1. cassiterite (O2Sn), Co-on-Sn substitution, charge +1, spin 1, about C2v symmetry, nucleus: Co with 6 O at 1.81 to 1.99 Å, part of the defect and with the most spin: DFT-HSE06 (remark: transition-metal guests' couplings missed their lab check; the ground state is unsure; the orbital term is left out, and may be large) principal component of A(⁵⁹Co) with the smallest absolute value 0.24 MHz, principal component of A(⁵⁹Co) with intermediate magnitude -17.3 MHz, ⁵⁹Co principal hyperfine coupling constant of largest magnitude -201 MHz, core-polarisation part of A_iso(⁵⁹Co) -131 MHz